LDA+U gives a neutral U-on-Mn antisite in Ba2UMnO6 in Fm-3m (40-atom cell) a calculated occupied-unoccupied gap of 1.022 eV.
DD-r²SCANH predicts that In substituting for Ge in Ta2GeO6 in Cc (1 in 4) has a calculated width of the largest electronic gap close to E$_{F}$ of 2.142 eV, a calculated occupied-unoccupied gap of 2.142 eV, a total magnetic moment per cell of 1 μB and a maximum spin magnetic moment on a single atom of 0.236 μB.
r²SCAN+rVV10 predicts that the (11$\bar{2}$0) surface of intermetallic Ru$_{5}$Ni$_{3}$ in P$\bar{6}$m2, No. 187 (d$_{slab}$ = 5.3 Å) has an electron work function of 4.49 eV.
HSE06 hybrid DFT gives intermetallic IrRhZnAl in P$\bar{4}$3m, No. 215 an electronic DOS in a window of about ±0.4 eV centered on the Fermi energy of 0.220 states/eV per atom.
PET-OMat-S (machine-learned potential) gives SnSi$_{6}$C in Cm, No. 8 a bulk modulus B of 90 GPa.
HSE06 hybrid DFT gives a neutral Au-on-As antisite in K2AuAsS4 in P21/m (32-atom cell, from the pure elements) (remark: doubtful: it includes the strain energy of another functional's geometry) a defect formation enthalpy ΔH$_{f}$ of 4.37 eV.
r²SCAN+rVV10 gives intermetallic Mg$_{4}$PdAg$_{2}$Sn in R$\bar{3}$m, No. 166 an electronic DOS in a window of about ±0.4 eV centered on the Fermi energy of 0.263 states/eV per atom.
r2SCAN meta-GGA predicts that O substituting for P (OP) (site 2 of 3) in GaAl$_{5}$P$_{6}$ (gallium aluminum phosphide) in P31m, No. 157 (1-in-18 replacement) has a unit-cell edge length a of 6.625 Å, a unit-cell parameter c of 6.282 Å, an average distance from the impurity site to the 4 nearest atoms of 2.079 Å and a relative change in mean atomic volume of -3.017 %.